Calculated properties

Formula; System; Theory; Remark; Core-level C 1s binding energy (from the vacuum level of the adsorbate-free surface, calibrated to one measured line) [eV]
a-SiO₂ with OH coverage of 4.1 nm⁻²; "C atom (in a molecule with no bond to the surface; bonded to 2 H and 2 C) of intact adsorbed EtCOOH, coverage = 0.69/nm2"; HSE06 ΔSCF on r2SCAN+rVV10 geometries; "its lab check passed, but had no case like this; one small patch, and a learned potential made the glass; the surface is metastable, as it has a lower form"; 290.61